monoclinic Ge (germanium) (P21/m, no. 11) by r2SCAN meta-GGA (remark: without LO-TO splitting) -> ω_max(Γ) 317 1/cm [expt.: Ge (diamond, Fd-3m): highest zone-centre phonon 300.6 cm⁻¹ (Raman)]
rhombohedral HgSbP (R3m, no. 160) by DFT (PBEsol) (remark: without LO-TO splitting) -> ω_max(Γ) 293 1/cm